Computed values

DFT (PBEsol) run on ordered Ta₀.₇₅Nb₀.₂₅Co₂ (P4̄m2, no. 115), Mo substitutional on Ta (next to 12 Co and 4 Ta), 1/6 substitution finished: density of states within about 0.4 eV of the Fermi level = 1.484 states/eV per atom, net spin moment of the cell = 0.000 μB, largest spin moment on one atom = 0.000 μB
DFT-LDA run on GeTiTe3 (R-3) finished: magnetic moment = 0.00 μB/atom
SCAN+rVV10 run on Zr₃Ti₂C₄N (Imm2, no. 44) (remark: doubtful: it includes the strain energy of another functional's geometry) finished: energy of mixing from Ti5C4N and Zr5C4N in the Immm structure = 83.53 meV/atom
DFT-LDA run on LiTlSe₂ (I4̄2d, no. 122), Cd substitutional on Tl, 1/8 substitution finished: theoretical widest gap near the Fermi level = 0.771 eV, theoretical gap between filled and empty levels = 0.000 eV
DFT (r2SCAN) run on ZnCu₃O₄ (Pm3̄m, no. 221) (remark: doubtful: it includes the strain energy of another functional's geometry) finished: energy of mixing from ZnO and CuO in the Fm-3m structure = -0.296 meV/atom
DFT (PBEsol) run on V8Mo (I4/mmm), (100) surface, 17.9 Å film finished: density of states within about 0.2 eV of the Fermi level = 1.308 states/eV per atom
hybrid DFT (HSE06) run on PdAl6Ge2 (P31m), neutral Pd-on-Al antisite (11-fold site), 27-atom cell finished: density of states within about 0.4 eV of the Fermi level = 0.220 states/eV per atom
HSE12s run on Cs₂Mo₃As₃ (P6̄m2, no. 187), Al substitutional on As (site 2 of 2), 1/12 substitution finished: density of states within about 0.4 eV of the Fermi level = 0.412 states/eV per atom
rSCAN run on Y₃Ag₃Si₂Ge (P31m, no. 157), Sb substitutional on Si, 1/6 substitution (remark: doubtful: it includes the strain energy of another functional's geometry) finished: substitution energy = -0.22 eV
QSGW run on Be₂SnSiAs₄ (I4̄, no. 82), Bi substitutional on As, 25% Bi-doped finished: theoretical widest gap near the Fermi level = 0.779 eV, theoretical gap between filled and empty levels = 0.779 eV
rMS-RPBEl run on USb (Fm3̄m, no. 225), (110)-oriented surface, t_film = 8.6 Å finished: magnetic moment = 1.40 μB/atom
PET-OMat-S (machine-learned potential) run on D03 Fe₃Ga (Fm3̄m, no. 225), Ge substitutional on Ga, 1/8 substitution finished: substitution energy = -0.05 eV
WC run on Cu2InAlTe4 (I-42m), (100) surface, 12.2 Å film (remark: doubtful: it includes the strain energy of another functional's geometry) finished: surface energy = 0.60 J/m2
DFT (PBEsol) run on BaPd₃Ga₂ (P6/mmm, no. 191), Al substitutional on Ga, 1/12 substitution finished: density of states within about 0.4 eV of the Fermi level = 0.325 states/eV per atom
AM05 run on Ca4Ga8Sn3Ge (I4/mmm) finished: theoretical band gap = 0.00 eV
hybrid DFT (HSE06) run on BaPtGa (P213), (001) surface, 10.2 Å film (remark: doubtful: it includes the strain energy of another functional's geometry) finished: surface energy = 0.75 J/m2